Simulation summary

Within r2SCAN, BaSrAl2Si2 [P-3m1] is found to have a real part ε$_1$ of the complex permittivity for 633 nm light of 11 and an optical dielectric constant (imaginary part, 633 nm) of 6.6.
CmBr$_2$F [R3m] was studied in r2SCAN+rVV10, where its μ$_{Cm}$ equals 6.45 Bohr magnetons.
Rb$_3$Cu$_2$ZnF$_9$ (rubidium copper zinc fluoride) [C2] was studied in r2SCAN+U, where its EFG V$_{zz}$ (Cu) equals -23.5 ×10²¹ V/m², its η of the EFG at Cu equals 0.62, its abs(C$_Q$) for Cu equals 125 MHz, its highest Cu NQR frequency equals 66.5 MHz, its EFG V$_{zz}$ (Zn) equals -0.81 ×10²¹ V/m² and its η of the EFG at Zn equals 0.62.
the Hf-Sn compound Hf$_5$Sn$_2$ [Cmcm] was studied in r2SCAN, where its Hf 5d PDOS per atom integrated over occupied states equals 3.1, its normalized first moment of the occupied Hf 5d projected density of states about E$_F$ equals -1.77 eV, its Sn 5s PDOS per atom integrated over occupied states equals 1.3, its normalized first moment of the occupied Sn 5s projected density of states about E$_F$ equals -8.18 eV, its Sn 5p PDOS per atom integrated over occupied states equals 3.1 and its normalized first moment of the occupied Sn 5p projected density of states about E$_F$ equals -2.92 eV.
Ba$_2$MgUSe$_5$ (barium magnesium uranium selenide) [Cmc2$_1$] was studied in r2SCAN+rVV10, where its first-neighbor distance r(Mg–Se) equals 2.49 Å, its first-neighbor distance r(U–Se) equals 2.76 Å and its first-neighbor distance r(Ba–Se) equals 3.19 Å.
Within r2SCAN, HfPd6Te [P4/mmm] is found to have a worst-axis resistivity scaling figure of merit ρ$_0$ × λ of 21.1 ×10⁻¹⁶ Ω m².
manganese disulfide [P2$_1$/c] was studied in r2SCAN, where its mean net atomic charge of Mn from Bader analysis equals 0.95 e and its mean net atomic charge of S from Bader analysis equals -0.47 e.
Within r2SCAN, Rb3CoRh2Se6 [C2/m] is found to have a hole mass along the b-axis of 1.2 m₀, a hole effective mass along the a axis of 1.2 m₀ and a hole effective mass perpendicular to the ab plane of 3.0 m₀.
Within r2SCAN+rVV10, C$_2$H$_4$Ba$_2$F$_2$O$_6$S$_2$ [P2$_1$/c] is found to have an electron effective mass of 1.10 m₀.
Within r2SCAN shifted to the HSE06 gap, Li7USe6 [R3] is found to have a calculated excess of the optical onset over the energy gap of 0.24 eV, a photon energy hν at the 10 per micron onset of direct absorption of 2.65 eV, an α$_{direct}$ at λ = 589 nm of 0.00 per μm and a maximum theoretical PV efficiency for a 0.5-micrometer-thick absorber (direct absorption only) of 11.6 %.
TiRuOsGe [F-43m] was studied in r2SCAN, where its volume per atom equals 14 Å³/atom.
CdUTiO$_6$ (cadmium uranium titanium oxide) [P$\bar{3}$1c] was studied in r2SCAN shifted to the HSE06 gap, where its n$_{⊥c}$ (λ = 589 nm) equals 2.34 and its refractive index n$_c$ at 589 nm equals 2.06.
Mo$_3$MnB$_4$ (molybdenum manganese boride) [Pm] was studied in r2SCAN, where its Mo 4d PDOS per atom integrated over occupied states equals 5.1, its normalized first moment of the occupied Mo 4d projected density of states about E$_F$ equals -3.61 eV, its Mn 3d PDOS per atom integrated over occupied states equals 5.6, its normalized first moment of the occupied Mn 3d projected density of states about E$_F$ equals -2.90 eV, its B 2p PDOS per atom integrated over occupied states equals 2.5 and its normalized first moment of the occupied B 2p projected density of states about E$_F$ equals -5.19 eV.
KEr(SeO$_4$)$_2$ [P$\bar{3}$] was studied in r2SCAN shifted to the HSE06 gap, where its static index of refraction (electronic only) equals 1.63, its high-frequency relative permittivity equals 2.67, its refractive index at 589 nm equals 1.65, its birefringence in the long-wavelength limit equals 0.029, its Δn at 589 nm equals 0.030 and its Abbe number (ν$_d$) equals 55.
zinc-blende ZnS [F$\bar{4}$3m] was studied in r2SCAN + SOC, where its valence-band spin-orbit splitting Δ$_{SO}$ equals 0.054 eV, its spin splitting of the valence band equals 0.00 meV and its CB spin splitting equals 0.00 meV.
Within r2SCAN, the Pt-Cu-Au compound PtCu$_6$Au$_5$ [Immm] is found to have a ΔE$_f$ of -0.1 eV atom⁻¹.